DFT (PBEsol) gives hexagonal Li2AgAs (P63/mmc) a lowest optical phonon frequency at Γ (imaginary shown as negative) of -25.31 cm-1.

SevenNet-0 (machine-learned potential) gives LaZnAl (Imm2) (-2% biaxial strain in the (001) plane) a lowest optical phonon frequency at Γ (imaginary shown as negative) of 37.03 cm-1.

DFT (PBEsol) gives rhombohedral CaCdSe2 (R-3m) a lowest optical phonon frequency at Γ (imaginary shown as negative) of 87.99 cm-1, a direction-averaged optical dielectric constant of 7.698, a mean κ_lat (T = 300 K) of 1.776 W/mK, a lattice thermal conductivity κ⊥ (normal to c) at 300 K of 1.736 W/mK, a lattice thermal conductivity in the c direction at 300 K of 1.857 W/mK and a directionally averaged lattice thermal conductivity at 300 K without isotope scattering of 1.790 W/mK.

hybrid DFT (HSE06) predicts that tetragonal MnCoZn4 (P4/mmm) (uniaxial strain ε = -3% along [100]) has a lowest optical phonon frequency at Γ (imaginary shown as negative) of 74.04 cm-1.